Simulation summary

[HSE06] InBP2(11-20) slab in P3m1, 7.2 Å thin film (remark: doubtful: it includes the strain energy of another functional's geometry): surface energy = -0.05 J/m²
[PBEsol] KRuPb2O6(0 1 0) slab in P21/c, 12.5 Å thin film: surface energy = 0.30 J/m²
[EAM (force field)] CoPt3Ni2(0 1 0) slab in C2/m, 8.0 Å thin film: surface energy = 2.61 J/m²
[HSE03] PtNi4Cu4(1 0 0) slab in I4/mmm, 7.6 Å thin film (remark: doubtful: it includes the strain energy of another functional's geometry): surface energy = 0.86 J/m²